DFT results

ordered NbTe0.5S1.5 in Pm was studied in r2SCAN+rVV10, where its shear elastic modulus equals 27.4 GPa, its elastic modulus equals 67.7 GPa, its Poisson's ratio σ equals 0.23, its mass density equals 5.19 g cm⁻³, its bulk modulus under hydrostatic loading equals 32.2 GPa and its universal elastic anisotropy index equals 4.3.
Within r2SCAN, SrIrAl4 in Pmma is found to have a strontium electric field gradient (V_zz) of -4.73 ×10²¹ V/m², an EFG asymmetry parameter η at the Sr site of 0.96, a magnitude of e²qQ/h at the Sr site of 34.9 MHz and a highest nuclear quadrupole resonance frequency of strontium of 5.35 MHz.
Within r2SCAN+rVV10, K4SnGeSe6 in P1 is found to have a mean atomic volume of 31.7 A^3/atom.
Ta3V3Rh2 in Pmm2 was studied in r2SCAN, where its N_5d(E_F) of Ta in states/(eV·Ta atom) equals 0.35, its N_3d(E_F) of V in states/(eV·V atom) equals 0.72 and its N_4d(E_F) of Rh in states/(eV·Rh atom) equals 0.28.
YAlSi in Cmcm was studied in r2SCAN (remark: metallic, and in good metals electrons carry most of the heat), where its electronic thermal conductivity from the Wiedemann–Franz law at room temperature equals 47 W/(m·K), its Pugh's ratio B/G equals 1.36, its longitudinal acoustic velocity equals 6.75 km s⁻¹, its shear sound velocity equals 4.11 km s⁻¹, its average sound speed v_avg equals 4.54 km s⁻¹, its Debye temperature equals 502 K and its minimum lattice contribution to the thermal conductivity equals 1.1 W/(m·K).
Within r2SCAN, CaAuP in P6_3/mmc is found to have a n(Au 5d) per atom summed over filled states of 9.6, a centroid of the occupied Au 5d PDOS (E_F = 0) of -5.99 eV, a n(P 3p) per atom summed over filled states of 4.5 and a centroid of the occupied P 3p PDOS (E_F = 0) of -4.04 eV.
Cu2ZrTe2Se in C2/m was studied in r2SCAN, where its solar-weighted absorptance of an optically thick sample equals 64 %, its T_lum (film thickness 10 nm) equals 38 %, its spectral extent of optical hyperbolicity equals 0.00 eV and its average interband ε₂ between 800 and 2500 nm equals 4.4.
MgRuCuGa in Pmmm was studied in r2SCAN, where its λ_dip (reflectance) equals 510 nm and its reflectance at the dip equals 37 %.